Calculated properties

We ran DFT-r2SCAN on the (100) Ta$_{4}$Ga$_{2}$C surface in Fd$\bar{3}$m (remark: perhaps lowered by a distortion) and found that its surface energy γ is 2.6 J/m². When the (312) LaZn$_{10}$Al surface in I4$_{1}$/amd is calculated with DFT-r2SCAN, the surface energy γ is 1.1 J/m². We ran r2SCAN+U on the (001) Ca$_{3}$WO$_{6}$ surface in P2$_{1}$/c and found that its surface energy γ is 1.1 J/m². When the ($\bar{1}$21) LiAgTe$_{6}$ surface in P1 is calculated with r2SCAN+rVV10, the surface energy γ is 0.3 J/m². We ran DFT-r2SCAN on the (110) Sn$_{2}$GeSi surface in I$\bar{4}$2d and found that its surface energy γ is 0.9 J/m². We ran DFT-r2SCAN on the (111) CsPbBi surface in C222$_{1}$ and found that its surface energy γ is 0.2 J/m². When the (101) Co$_{2}$B surface in I4/mcm is calculated with DFT-r2SCAN, the surface energy γ is 2.8 J/m². When the (101) Zr$_{2}$NiOsSb$_{2}$ surface in P$\bar{4}$m2 (NM calculation) is calculated with DFT-r2SCAN (remark: may be polar), the surface energy γ is 1.7 J/m². When the (21$\bar{3}$4) BaLaSbSe surface in R3m is calculated with DFT-r2SCAN, the surface energy γ is 0.6 J/m². When the (10-11) surface of BaW6Br3Cl11 in P31c is calculated with DFT-r2SCAN (remark: may be polar), the surface energy γ is 0.2 J/m². When the (100) TlBa$_{2}$NbO$_{6}$ surface in Fm$\bar{3}$m is calculated with DFT-r2SCAN, the surface energy γ is 1.0 J/m². When the (11$\bar{2}$0) LiGe$_{2}$SbTe$_{4}$ surface in R3m is calculated with r2SCAN+rVV10, the surface energy γ is 0.5 J/m².